Computed values

Formula; Symmetry; System; Method; Remark; Result; lab value
Te; C2/m; at 4 GPa; AM05; -; "DOS within ~0.4 eV of E_F 0.545 states/eV per atom; enthalpy difference with respect to the Pm-3m structure -22.00 meV atom⁻¹"; -
rhombohedral BiS2Tl; R-3m; 2 GPa; BLYP; -; theoretical lowest direct bandgap 0.534 eV; BiS2Tl (R-3m) at ambient pressure: band gap = 0.4 eV
Mo2S3Te; -; 2D slab; HSE06; -; theoretical lowest direct bandgap 1.929 eV; -
Cr5PtNi4; P4/mmm; -; SevenNet-0 (machine-learned potential); -; B_0 244 GPa; -
PtPdSi; F-43m; +1.5% biaxial strain in the (001) plane; BLYP; -; theoretical VBM–CBM gap 0.00 eV; -
B2 AgMg; -; -0.75% isotropic strain within the (111) plane; EAM (force field); -; "strain energy 1.126 meV atom⁻¹; average in-plane normal stress (+ tensile, − compressive) -1.238 GPa"; -
rock-salt ClNa; -; -3% [111] uniaxial strain; GW (G₀W₀@PBE); -; theoretical VBM–CBM gap 8.04 eV; unstrained ClNa (Fm-3m): band gap = 9.0 eV
ReRu4Ir3; P3m1; -1% biaxial strain in the (11-20) plane; GGA-PBEsol; -; lattice strain perpendicular to the (11-20) planes 0.696 %; -
orthorhombic O6PbRu2Sr; Amm2; constrained to the BaSrRu2O6 lattice; GGA-PBEsol; -; "avg. NN distance r_NN 2.104 Å; mean distance between the lead site and the 8 closest atoms 2.600 Å"; -
ferroelectric LiTaO3; R3c; -; GGA-PBEsol; -; "modulus of rigidity (Hill average) 88.86 GPa; VRH-averaged elastic modulus E 216.5 GPa; elastic modulus C11 230.7 GPa; elastic modulus C12 50.83 GPa; elastic modulus C13 82.47 GPa; elastic modulus C33 271.4 GPa"; shear modulus = 92.02 GPa (trigonal, 298 K, Hill average of single-crystal elastic constants), Young's modulus = 200 GPa (approximate value), C11 = 233 GPa (single crystal, 298 K, constant field), C12 = 46.5 GPa (single crystal), C13 = 81.2 GPa (trigonal, single crystal), C33 = 271 GPa (single crystal, 298 K, constant electric field)
cubic MoTa; Pm-3m; -; PET-OMat-S (machine-learned potential); without LO-TO splitting; ω_max(Γ) 221 1/cm; -
rhombohedral AlGaO3; R3c; under uniaxial strain of -3% in the [0001] direction, other dimensions fixed; SevenNet-l3i5 (machine-learned potential); -; lowest optical phonon frequency at Γ (imaginary shown as negative) 181.2 1/cm; -
orthorhombic AgAl; Pmmn; -1.2% isotropic strain within the (010) plane; GGA-PBE; doubtful; strain energy 1.961 meV atom⁻¹; -
cubic SnZr3; Fm-3m; +3% [111] uniaxial strain; GGA-PBEsol; -; "DOS within ~0.2 eV of E_F 1.472 states/eV per atom; avg. Fermi velocity v_F 2.166 10⁵ m/s; strain energy 7.884 meV atom⁻¹; uniaxial stress (tension positive) 3.837 GPa"; -
monoclinic MoS2Se2W; Cm; +1.2% shear deformation between [010] and [001]; GFN1-xTB (tight binding); doubtful: it relaxed to a cell whose proportions differ from the given one's by over 8%; "strain energy 0.562 meV atom⁻¹; tangential stress 0.839 GPa"; -
tetragonal Co3FeMnNi3; P4mm; -; PET-OMat-S (machine-learned potential); -; lowest optical phonon frequency at Γ (imaginary shown as negative) 148.4 1/cm; -